First-principles data

We ran HSE06 on α-FeSO4 (Cmcm) and found that its Λ50 at 300 K (phonon BTE, HSE06) is 10.0 nm and its relative weight of the four-phonon channel in the scattering of phonons that carry heat, from HSE06-based Boltzmann transport at 300 K is 12.8 %.
We ran r2SCAN with the RPA's correction on neutral Va_H in PdLi2H2 (I4/mmm) and found that its RPA-corrected E_f(VX) for the most electronegative element X is 1.16 eV.